Computed values

With PBE, we obtain for substitutional O on the C site (OC) in hexagonal Nb₂W₃C₂N₃ (space group P6̄m2) (1 in 8) a unit-cell edge length a of 2.937 angstrom, a c-axis length of 14.38 angstrom, an avg. dopant–NN distance (6 neighbors) of 2.261 angstrom and a change in average atomic volume of 0.071 %. Experiment gives Si0.8Ge0.2 (alloy, amorphous) an optical gap of 1.62 eV (film, hydrogenated (a-Si1-xGex:H), glow discharge). Calculations on rhombohedral GeSi₄ (space group R3̄m) with RPBE yield a calculated widest band gap in the vicinity of the Fermi level of 0.596 eV and a calculated HOMO-LUMO gap of 0.596 eV. When undoped BaTiO3 (tetragonal, P4mm) is measured, the band gap is 3.3 eV. Calculations on a neutral vacant O site (VO) (next to 1 Ti) in tetragonal perovskite barium titanate (30-atom cell) with PBE (remark: doubtful: the moment doesn't fit the electron count, so bands are partly filled on this k-mesh) yield a calculated widest band gap in the vicinity of the Fermi level of 1.494 eV and a calculated HOMO-LUMO gap of 0.000 eV. Calculations on the (101) surface of BaFe2P2 (space group I4/mmm) (14.5 Å film) with LDA (remark: doubtful) yield an E_vac − E_F of 4.47 eV.